First-principles data

We ran DFT (r2SCAN) on CaCrAs (space group P4/nmm) and found that its bulk modulus K is 62 GPa.
We ran DFT (r2SCAN) on Fe2ThGeC (space group Cmcm) and found that its bulk modulus K is 140 GPa.
When the Fe3Mg2SbO9 (10-10) surface (space group P63/mcm) is calculated with r2SCAN+U, the surface formation energy is 1.26 J/m².
When the iron zirconium fluoride FeZrF7 (space group P-1) is calculated with r2SCAN+U+rVV10, the volume per atom is 12.3 Å3/atom.
When TiC6 (space group P6/mmm) is calculated with DFT (r2SCAN), the magnetic moment per atom is 0.00 μB per atom.
When the low-pressure magnesium boron nitride (21-30) surface is calculated with DFT (r2SCAN), the surface formation energy is 1.23 J/m².
When the strontium gallium bismuth arsenide SrGa2BiAs (space group P2/m) (start: HSE06) is calculated with G₀W₀@HSE06 with spin-orbit coupling, the energy margin of the topological classification (G0W0) is 0.90 eV, the signed inversion gap at the G0W0 level (negative when bands are inverted) is -0.90 eV and the lasting inversion energy from one-shot GW is -0.90 eV.
We ran r2SCAN+rVV10 on the (01-13) surface plane of yttrium zirconium nitride Y3Zr2N4 (space group P-3m1) and found that its work function φ is 2.55 eV.
When WLiSbO6 (space group Pbcn) is calculated with hybrid DFT (HSE06), the calculated direct gap Eg^dir is 4.37 eV and the D_calc is 6.61 g/cm3.
When the barium chromium sulfide BaCrS2 (space group P4/nmm) is calculated with DFT (r2SCAN) (remark: the magnetic order is undecided), the largest atomic magnetic moment is 3.31 μ_B, the net magnetization is 0.00 T and the min(E_non-FM) − EFM is -4 meV per magnetic atom.
When Cu2OF2 (space group C2/c) is calculated with r2SCAN+U+rVV10 (remark: not an altermagnet), the current spin polarization P (maximized over direction) is 0.00 %, the largest altermagnetic band splitting is 0.00 eV and the average altermagnetic spin splitting is 0.000 eV.
When BeCN2 (space group Pnma) is calculated with hybrid DFT (HSE06), the calculated E_gap is 3.30 eV.
When the strontium lanthanum manganese oxide SrLa2MnO6 (space group P21/m) is calculated with hybrid DFT (HSE06), the magnetic moment per atom is 0.00 μB per atom.
When the lithium iron cobalt arsenide Li4Fe3CoAs4 (space group P-42m) (double counting: fixed, bands: r2scan, kelvin: 600) is calculated with r2SCAN+DMFT at 600 K with a fixed double counting, the magnetic-ion contribution to the states at the poorer edge of the DMFT gap (0 if there is no gap or a wide band sets it) is 0.00 %.
When the titanium gallium silicide Ti2GaSi (space group P4/mmm) is calculated with DFT (r2SCAN), the heat of formation is -0.54 eV per atom.
We ran DFT (r2SCAN) on the cesium beryllium vanadium sulfide CsBeVS3 (space group P63/mmc) and found that its calculated direct gap Eg^dir is 0.55 eV.
When IrO(NO3)2 (space group P41) is calculated with r2SCAN+rVV10, the D_calc is 4.15 g/cm3, the formation energy with respect to competing phases is 71 meV/atom and the cohesive energy (E_coh) is 4.08 eV per atom.
When the lanthanum iron silicide La2FeSi4 (space group Amm2) is calculated with DFT (r2SCAN), the heat of formation is -0.52 eV per atom.
We ran hybrid DFT (HSE06) on Sr3La3Al3Ti2ReO18 (space group Cm) and found that its volume per atom is 11.4 Å3/atom.
We ran r2SCAN+DMFT at 600 K with a fixed double counting on the vanadium molybdenum germanide VMo2Ge2 (space group P4/mbm) (double counting: fixed, bands: r2scan, kelvin: 600) and found that its magnetic-ion contribution to the states at the poorer edge of the DMFT gap (0 if there is no gap or a wide band sets it) is 0.00 %.
When V2CrAl intermetallic (space group F-43m) is calculated with DFT (r2SCAN), the magnetic moment per atom is 0.25 μB per atom.
When the (001) surface plane of MgCoNi intermetallic (space group Imma) is calculated with DFT (r2SCAN), the work function φ is 4.01 eV.
When the ruthenium boride RuB3 (space group P3m1) is calculated with DFT (r2SCAN), the D_calc is 6.70 g/cm3, the formation energy with respect to competing phases is 53 meV/atom, the cohesive energy (E_coh) is 6.40 eV per atom and the electronic DOS g(EF) is 0.33 per eV per atom.
We ran r2SCAN+rVV10 on the cobalt nickel phosphide CoNi2P (space group C2) and found that its calculated E_gap is 0.00 eV.
We ran DFT (r2SCAN) on the gadolinium zinc oxide GdZn3O4 (space group P21/m) and found that its volume per atom is 12.9 Å3/atom.
We ran DFT (r2SCAN) on lithium cyanide (LiCN) (space group Cmcm) and found that its heat of formation is -0.21 eV per atom. In experiments on LiCN (Pnma), the formation enthalpy is -121 kJ/mol.
We ran r2SCAN+U on the aluminum vanadium oxide AlV2O4 (space group P4122) and found that its stabilization energy of the best altermagnetic state over the best non-altermagnetic state is -1.4 meV per magnetic atom.
We ran DFT (r2SCAN) on Pd7Pt6Cu19 intermetallic (space group Fm-3m) and found that its G is 47 GPa and its elastic modulus is 130 GPa.
When the copper mercury aluminum oxide CuHg3AlO5 (space group P21) is calculated with DFT (r2SCAN), the volume per atom is 14.0 Å3/atom.
When Mg3VCoNi intermetallic (space group F-43m) is calculated with DFT (r2SCAN), the G is 60 GPa and the elastic modulus is 146 GPa.
We ran DFT (r2SCAN) on the manganese iron boride MnFe2B2 (space group Cmmm) and found that its volume per atom is 9.2 Å3/atom.
When the (010) surface plane of lithium iron(III) pyrophosphate (LiFeP2O7) (space group Aem2) is calculated with r2SCAN+U, the surface formation energy is 0.46 J/m².